r2SCAN meta-GGA predicts that an O atom (bonded to 2 In and 2 Zn; 2.47 Å from the defect) at interstitial H (charge -1; as H on metal; nearest metals Ga at 1.6 Å, Zn at 2.3 Å, Zn at 2.5 Å, In at 3.1 Å and Ga at 3.1 Å) in amorphous phase of InGaZnO₄ (270 K/ps quench) (remark: not checked against measurements; a learned potential made the glass; usually not the lowest form at this charge; without the cell's charged background, about 0.2 eV higher per unit of positive charge; with the core hole its sign may differ) has an O 1s binding energy shift without final-state effects, relative to the O average in the defect-free film of -0.14 eV and an O 1s binding energy shift without final-state effects, relative to the same atom in the absence of the defect of -0.07 eV.